First-principles data

r²SCAN+U predicts that the (101̄1) surface plane of rhodochrosite (manganese carbonate) (terminated by half a layer of MnO₂ over CO) has a perpendicular relaxation of the outermost manganese atoms away from the slab's central plane of -0.30 Å. r²SCAN+rVV10 gives a NiNbTe₅(010) slab [#63] (terminated by Te over 4 Te) a perpendicular relaxation of the outermost tellurium atoms away from the slab's central plane of -0.01 Å. r2SCAN predicts that a Sn₂Ni₄Ca(110) slab [#140] (terminated by half a layer of Ca over Sn) has a perpendicular relaxation of the outermost calcium atoms away from the slab's central plane of -0.24 Å. r2SCAN gives a Ba₆Si₂O(101̄) slab [#14] (terminated by Ba over Ba and Ba) a perpendicular relaxation of the outermost barium atoms away from the slab's central plane of 0.01 Å. r2SCAN gives the (10-14) surface of MgHfO3 [R-3] (ending in half a plane of O over 2 O and MgHf) a perpendicular relaxation of the outermost oxygen atoms away from the slab's central plane of -0.06 Å. r²SCAN+U gives the (110) surface of ZnGa2VO6 [C2/c] (ending in O over O and V) a perpendicular relaxation of the outermost oxygen atoms away from the slab's central plane of -0.06 Å. r2SCAN predicts that a Bi₂Ca₂O₅(100) slab [#2] (terminated by Bi over O) has a perpendicular relaxation of the outermost bismuth atoms away from the slab's central plane of -0.22 Å. r²SCAN+rVV10 predicts that a SnPb₃Te₄(110) slab [#123] (terminated by SnPb3Te4 over SnPb3Te4) has a perpendicular relaxation of the outermost lead atoms away from the slab's central plane of -0.14 Å and a perpendicular relaxation of the outermost tin atoms away from the slab's central plane of -0.24 Å. r2SCAN gives the (131) surface of V2FePt3 [Cmmm] (ending in V2FePt3 over V2FePt3) a perpendicular relaxation of the outermost vanadium atoms away from the slab's central plane of -0.01 Å, a perpendicular relaxation of the outermost platinum atoms away from the slab's central plane of -0.04 Å and a perpendicular relaxation of the outermost iron atoms away from the slab's central plane of -0.10 Å. r2SCAN predicts that the (11-20) surface of Ba3InCl3F6 [P63/m] (ending in Cl over BaCl and BaF2) has a perpendicular relaxation of the outermost chlorine atoms away from the slab's central plane of -0.01 Å. r2SCAN predicts that a Nb₃InLiCl₉(001) slab [#2] (terminated by Cl over In and Cl) has a perpendicular relaxation of the outermost chlorine atoms away from the slab's central plane of -0.04 Å. r2SCAN gives the (011) surface plane of silver ditungstate (Ag₂W₂O₇) [#2] (terminated by Ag over O) a perpendicular relaxation of the outermost silver atoms away from the slab's central plane of -0.49 Å.